{"compound": "Al4P3As", "space_group": "#121", "system": "+1.2% strain applied along the [001] axis", "method": "HSE06", "calculated minimum direct energy gap [eV]": 2.263}
{"compound": "GaAlN2", "space_group": "#123", "system": "-1% biaxial strain parallel to (100)", "method": "HSE06", "calculated minimum direct energy gap [eV]": 3.697}
{"compound": "Cu2SnS3", "space_group": "Imm2", "system": "at 12 GPa", "method": "HSE06", "calculated minimum direct energy gap [eV]": 0.873}
{"compound": "SrZrSi2O7", "space_group": "#5", "method": "r2SCAN50", "calculated minimum direct energy gap [eV]": 10.12}
{"compound": "Cd2HgZnSe4", "space_group": "Cm", "system": "-1.6% biaxial strain in the (001) plane", "method": "B3PW91", "calculated minimum direct energy gap [eV]": 1.397}
{"compound": "AlAsS4", "space_group": "#82", "method": "PBE0", "calculated minimum direct energy gap [eV]": 3.811}
{"compound": "InGa3P2As2", "space_group": "#156", "system": "at a pressure of 4 GPa", "method": "LDA", "calculated minimum direct energy gap [eV]": 0.722}
{"compound": "Zn2Ge2P2SbAs", "space_group": "#1", "system": "+1.6% biaxial strain parallel to (001)", "method": "PBEsol", "calculated minimum direct energy gap [eV]": 0.274}